Computed values

orthorhombic Sr4MoAlO8 [Cmmm, #65] by LDA => mean density of states in a window of roughly ±0.4 eV centred on EF 0.370 states/eV per atom, spin polarisation of the electronic states near the Fermi level 35.16 %
Zr2W2C3 [R-3m], (11-20) surface, 6.3 Å film by HSE12s (remark: doubtful: it includes the strain energy of another functional's geometry) => surface energy σ 3.33 J m-2
Ga5Al2P3As4 [P1], Sn substituting for Al (next to 4 As), 1 in 4 by SevenNet-0 (machine-learned potential) => substitutional energy 1.05 eV
BiInSb2Te6, As substituting for Te (next to 1 In and 2 Sb) in a sheet, 1 in 12 by MS2 (remark: doubtful) => work function φ 5.19 eV
cubic ScHfIrCo [F-43m, #216] by PET-OMat-S (machine-learned potential) => bulk modulus B 155 GPa
A15 Ti3Ir [Pm-3n, #223], substitutional Zn impurity at the Ti site (Zn_Ti), x_Zn = 8.33% by r2SCAN => mean density of states in a window of roughly ±0.4 eV centred on EF 1.088 states/eV per atom
rhombohedral InAlO3 [R3c, #161], (11-20) surface plane, t_film = 10.3 Å by HSE06 => calculated band gap 3.47 eV
CsLaTe2 [R-3m], neutral Te vacancy, 28-atom cell by r2SCAN+D3(BJ)-ATM (remark: doubtful: the moment doesn't fit the electron count, so bands are partly filled on this k-mesh) => total spin magnetic moment of the cell 1.009 μ_B, largest on-site spin moment 0.066 μ_B
monoclinic ordered Hf0.125Zr0.875Si [Cm, #8] by PET-MAD-S 1.6 (machine-learned potential) => bulk modulus B 130 GPa
CuAlSSe [Ama2] by PBEsol => ΔHf -0.67 eV per atom
CuGe [P63/mmc], neutral Cu vacancy, 32-atom cell, Ge-rich by BEEF-vdW (remark: doubtful: it includes the strain energy of another functional's geometry) => formation energy 0.46 eV
monoclinic BaCoSO [P2_1/m, #11], substitutional Cl impurity at the S site (Cl_S), 1-in-8 replacement by HSE06 => substitutional energy 0.61 eV
cubic Ba4Pd3 [I-43d, #220], substitutional Li impurity at the Pd site (Li_Pd), 1-in-12 replacement by PBEsol (remark: doubtful) => substitutional energy 1.34 eV
monoclinic Ag2TeSO6 [Cm, #8] by PBEsol+D3 (remark: doubtful: it includes the strain energy of another functional's geometry) => enthalpy of mixing ΔH_mix from the C2/m end members AgSO3 and AgTeO3 34.52 meV per atom
trigonal Mo3VSe4Te4 [P3m1, #156] by r2SCAN+rVV10 => largest on-site spin moment 1.117 μ_B
YBr3 (yttrium(III) bromide), neutral Br vacancy (V_Br) in a sheet, Br-rich limit, 32-atom supercell by r2SCAN (remark: doubtful: the cell's symmetry or starting geometry may have kept it from a lower structure) => formation energy 4.62 eV